{"compound": "Ag₂CuPSe₄", "space_group": "I4̄2m, no. 121", "method": "r2SCAN+rVV10", "modulus of rigidity [GPa]": 15, "modulus of elasticity in tension [GPa]": 42}
{"compound": "Sr3MoO6", "space_group": "R-3", "method": "r2SCAN+U", "compression modulus [GPa]": 102}
{"compound": "MnIn₇As₈S₃₂", "space_group": "I4̄, no. 82", "method": "r2SCANh", "enthalpy of formation [eV atom⁻¹]": -0.32}
{"compound": "moganite (SiO₂)", "space_group": "C2/c, no. 15", "method": "DFT-HSE06", "calculated band gap [eV]": 7.78, "measured": "SiO2 (hexagonal, P3121): band gap = 8.9 eV (direct)"}